Computed values

## GaP in F-43m, Cd on Ga's site at the intrinsic stacking fault on (111), charge -1
r²SCAN (VASP) results
remark: not checked against measurements; uncertain by about 0.005 eV from the potential step across the fault
dopant segregation energy at the site closest to the fault plane, taken from the side of the polar fault with the lower dopant energy, negative values meaning segregation is favored: -0.046 eV

## Co/Si-terminated CoSi(100) with one Si atom 0.6 Å below the surface replaced by Pt
RPBE on rescaled rev-vdW-DF2 geometries results
remark: the same calculation in rev-vdW-DF2 missed its lab check on pure metals
ΔE_seg (this site minus the equivalent site at 4.4 Å depth): -0.67 eV

## substitutional Ag on the Si site 0.6 Å below the Ni-terminated δ-Ni2Si(100) surface, b < a < c setting
rev-vdW-DF2 results
remark: this method missed its lab check on pure metals
ΔE_seg (this site minus the equivalent site at 3.5 Å depth): -0.33 eV

## Si in Fd-3m, K_i at the (111) ESF, q = +1
r²SCAN (VASP) results
remark: not checked against measurements
E_seg at the lowest-energy site in or beside the fault (negative means bound): -1.603 eV